First-principles data

crystal  symmetry  method  remark  undoped conductivity over relaxation time (900 K) [×10¹⁸ per Ω m s]
CdAg2SiSe4  I-42m  HSE06 + SOC  -  0.0014
RhBO3  R-3c  r2SCAN + SOC  The undoped crystal's own electrons and holes change the coefficient by 10 μV/K or more up to 10¹⁸ per cm³ at 900 K, and the second set's often at heavier doping and lower temperature too. Those values hang on the gap, and on giving electrons and holes the same relaxation time. r2SCAN usually makes a gap too narrow. HSE06 gives these bands a gap of 3.13 eV  0.0020